Calculated properties

Compound, Symmetry, Case, Functional, Remark, Result, experimental value
TaMo8, I4/mmm, "(110) surface, 6.7 Å film", GGA-PBEsol, -, theoretical band gap 0.00 eV, -
orthorhombic rubidium nickel antimonide Rb2NiSb2, Cmcm, -, r²SCAN+rVV10, doubtful, hole mass (harmonic mean over directions) 3.735 m_e, -
triclinic tungsten titanium molybdenum telluride W2TiMoTe8, P1, "neutral missing tellurium atom (VTe) (site 3 of 4), 24-atom host supercell, chemical potentials taken from the elemental phases", SOGGA, doubtful: it includes the strain energy of another functional's geometry, formation energy 3.50 eV, -
hexagonal calcium ruthenium phosphide CaRu6P4, P-6m2, "oxygen-on-phosphorus substitution (OP) (9-fold site), 1 out of 12", HSE06, -, substitution energy 5.34 eV, -
hexagonal strontium aluminum arsenide SrAl2As2, P63/mmc, -, GGA-PBEsol, -, bulk modulus 59 GPa, -
tetragonal intermetallic Ti3Ru, P4/mmm, "(110) facet, film thickness 6.4 Å", GGA-PBEsol, -, work function 4.33 eV, -
cubic intermetallic CePt4In, F-43m, -, HSE06, -, theoretical band gap 0.00 eV, "band gap 0 eV (cubic, a metal, no gap)"
monoclinic intermetallic Pt2Pd2Ni5, C2/m, "(100) facet, film thickness 15.6 Å", N12, -, density of states within about 0.2 eV of the Fermi level 1.621 states/eV per atom; spin polarisation near the Fermi level -60.54 %; largest spin moment on one atom 0.704 μB, -
A15 SnTa3, -, "silicon-on-tin substitution (SiSn), 1 out of 8", GGA-PBEsol, -, substitution energy -0.86 eV, -
trigonal Ge2SiSn, P3m1, -, GGA-PBEsol, -, density of states within about 0.4 eV of the Fermi level 0.106 states/eV per atom, -
IrAsTe, Pmn21, -, sX-LDA, doubtful: the gap is so narrow that the bands may be crossed or inverted, theoretical smallest direct gap 1.586 eV, -
niobium iron boride NbFe4B2, -, "(100)-oriented slab, approximately 8 Å thick, indexed in the ordered unit cell, with Co on the outermost Fe sites", GGA-PBEsol, -, density of states within about 0.2 eV of the Fermi level 1.074 states/eV per atom; spin polarisation near the Fermi level -3.30 %; largest spin moment on one atom 0.869 μB, -
orthorhombic strontium cadmium antimonide Sr2CdSb2, Cmc21, "(010) facet, film thickness 8.8 Å", HSE12, doubtful: it includes the strain energy of another functional's geometry, surface energy 0.57 J/m², -
MgNbCo2, P4/mmm, "(110) surface, 4.3 Å film", GGA-PBEsol, -, density of states within about 0.2 eV of the Fermi level 0.912 states/eV per atom; largest spin moment on one atom 0.000 μB, -
CsNaCuP, P21/m, "Se substituting for P, 1 in 8", HSE06, doubtful, substitution energy -0.31 eV, -
Zr2Cu2Zn, P4/mbm, "In substituting for Zn, 1 in 6", HSE06, -, substitution energy -0.76 eV, -